DFT results

Task: estimate the r2SCAN result for tetragonal SrCu2Ge2 [P4/nmm, no. 129].
Answer: minimum Cu–Ge interatomic distance 2.48 Å and minimum Sr–Ge interatomic distance 3.25 Å

Task: estimate the r2SCAN result for tetragonal HfTiGe2Sb2 [P4mm, no. 99] (remark: metallic, and in good metals electrons carry most of the heat).
Answer: B/G ratio 1.30, longitudinal elastic wave velocity (v_l) 5.03 km/s, transverse acoustic velocity 3.10 km/s, Debye-averaged speed of sound 3.42 km/s, T_D 376 K and lower limit of lattice thermal conductivity 0.85 W/m-K

Q: What does HSE06 give for orthorhombic ScAgSi [Pnma, no. 62]?
A: The theoretical band gap is 0.00 eV.

Task: estimate the r2SCAN result for orthorhombic AcAmZr2O7 [Imma, no. 74].
Answer: on-site magnetic moment m_Am 5.37 Bohr magnetons

Q: What does r2SCAN give for tetragonal Rh2VIn [P4/mmm, no. 123]?
A: The principal EFG component V_zz at the In site is -6.31 ×10²¹ V/m², the EFG asymmetry (In) is 0.14, the modulus of the indium nuclear quadrupole coupling e²Qq/h is 118 MHz and the max. NQR freq. (In) is 19.6 MHz.

Q: What does r2SCAN give for monoclinic Ba2Pd6PtGe [C2/m, no. 12]?
A: The plasma frequency is 2.50 eV, the √⟨v_F²⟩ is 4.26 ×10⁵ m/s, the ρλ is 35.9 ×10⁻¹⁶ Ω m², the smallest intraband plasma frequency is 2.07 eV, the maximum Drude plasma frequency is 2.74 eV and the ρλ product along the best axis is 29.4 ×10⁻¹⁶ Ω m².

Task: estimate the r2SCAN+rVV10 result for CsRhUSe3 [Cmcm].
Answer: electronic density of states at the Fermi level N(E_F) 0.33 per eV per atom

Q: What does r2SCAN+rVV10 give for monoclinic C7H2ClF3O2 [P2_1/c, no. 14]?
A: The average net Bader charge per C atom is 0.54 e, the average net Bader charge per H atom is 0.40 e, the average net Bader charge per O atom is -1.22 e, the average net Bader charge per Cl atom is -0.15 e and the average net Bader charge per F atom is -0.67 e.